[LDA] monoclinic TaLaO4 (space group P2_1/c, monoclinic), neutral tantalum vacancy (V_Ta), 24-atom cell: net spin moment of the cell = 1 μB, largest spin moment on one atom = 0.258 μB
[GGA-PBE] rock-salt PbTe (space group Fm-3m), As substituting for Te, 1 in 16 (remark: doubtful: the moment doesn't fit the electron count, so bands are partly filled on this k-mesh): net spin moment of the cell = 0.616 μB, largest spin moment on one atom = 0.072 μB
[GGA-PBEsol] CuLa3GeSe7 (space group P6_3, hexagonal), substitutional antimony impurity at the selenium site (Sb_Se) (site 1 of 3), 1 in 14: net spin moment of the cell = 0.999 μB, largest spin moment on one atom = 0.208 μB
[PBE+U] O3-type CrNaS2, substitutional iodine impurity at the sulfur site (I_S), 1 in 14: net spin moment of the cell = 22 μB, largest spin moment on one atom = 3.443 μB